Computed values

We ran DFT (r2SCAN) on Ca2Au3ZnGa4 [P-4m2] and found that its electronic density of states at the Fermi level N(E$_F$) is 0.40 per eV per atom.

When monoclinic TiAu$_6$In [C2/m, no. 12] is calculated with DFT (r2SCAN), the shear modulus μ is 28.9 GPa, the elastic modulus (E) is 81.1 GPa, the Poisson ratio is 0.40, the mass density is 15.8 g/cc, the bulk modulus is 139 GPa and the universal anisotropy index A^U is 1.3.

When SrIrGaAl3 [Pmma] is calculated with DFT (r2SCAN), the ratio of absorption cross-section to particle volume for a small sphere suspended in water at wavelengths of 400 to 700 nm is 10 μm²/μm³ and the ratio of absorption cross-section to particle volume for a small sphere suspended in water at wavelengths of 700 to 1350 nm is 5.8 μm²/μm³.

When NH4CsCl2 [I41/amd] is calculated with DFT (r2SCAN), the magnitude of the N quadrupole coupling constant is 0.177 MHz, the highest pure quadrupole resonance frequency of nitrogen is 0.133 MHz, the EFG tensor eigenvalue V$_{zz}$ for H is 3.15 ×10²¹ V/m², the η of the EFG at H is 0.04, the magnitude of the H quadrupole coupling constant is 0.217 MHz and the highest pure quadrupole resonance frequency of hydrogen is 0.165 MHz.

When La3PtAu2 [Immm] is calculated with DFT (r2SCAN), the number of 5d electrons per lanthanum atom in filled states is 2.0, the occupied La 5d band centre relative to E$_F$ is -2.71 eV, the number of 4f electrons per lanthanum atom in filled states is 0.2, the occupied La 4f band centre relative to E$_F$ is -2.54 eV, the number of 5d electrons per platinum atom in filled states is 8.9 and the occupied Pt 5d band centre relative to E$_F$ is -3.81 eV.

We ran DFT (r2SCAN) on monoclinic KScSiS$_4$ [P2$_1$, no. 4] and found that its r2SCAN gap without SOC is 2.59 eV.

We ran DFT (r2SCAN) on orthorhombic YNiZn [Pnma, no. 62] and found that its bulk elastic modulus is 95 GPa.

When rock-salt tin antimonide is calculated with r²SCAN+rVV10, the C$_{11}$ is 142 GPa, the C$_{12}$ is 20.8 GPa and the C$_{44}$ is 21.9 GPa.